formula; symmetry; method; remark; result
Ba2Ag4InGa3; P-4m2; DFT (r2SCAN); -; density of states at the Fermi level 0.61 per eV per atom
RbGeVSe3; P21/m; r²SCAN+rVV10; -; "mean atoms-in-molecules (AIM) basin volume for Rb 27.8 Å3; mean atoms-in-molecules (AIM) basin volume for Ge 18.1 Å3; mean atoms-in-molecules (AIM) basin volume for V 10.8 Å3; mean atoms-in-molecules (AIM) basin volume for Se 32.2 Å3"
SrLa2SbN; P4/mmm; r²SCAN+rVV10; -; "principal EFG component Vzz at the N site 2.44 ×10²¹ V/m²; N-site field-gradient asymmetry parameter 0.00; unsigned quadrupole coupling constant (QCC) of N 1.21 MHz; highest nuclear quadrupole resonance frequency of nitrogen 0.905 MHz"
C9H11ClCu2O10; No. 63; r²SCAN+rVV10; -; mean local plus induced spin moment per Cu atom 1 Bohr magnetons
HfNa2Pb3S6; No. 12; hybrid DFT (HSE06); -; "theoretical smallest direct gap 2.15 eV; bandgap calculated with spin–orbit coupling (SOC) 1.78 eV; theoretical direct band gap with SOC 1.83 eV"
AlRh4TiZn2; No. 123; DFT (r2SCAN); metallic, and in good metals electrons carry most of the heat; "Wiedemann–Franz estimate of κe at room temperature 110 W m-1 K-1; ratio of bulk to shear moduli (K/G) 2.11; longitudinal sound velocity 6.01 km s⁻¹; transverse acoustic velocity 3.24 km s⁻¹; mean sound velocity vm 3.61 km s⁻¹; TD 452 K; κ_min 1.2 W m-1 K-1"
B3CuLi3O7; No. 2; DFT (r2SCAN); -; "first-neighbor distance r(B–O) 1.34 Å; first-neighbor distance r(Cu–O) 1.91 Å; first-neighbor distance r(Li–O) 1.94 Å"
Na2CoTeO6; Cc; hybrid DFT (HSE06); -; "theoretical smallest direct gap 3.22 eV; bandgap calculated with spin–orbit coupling (SOC) 3.21 eV"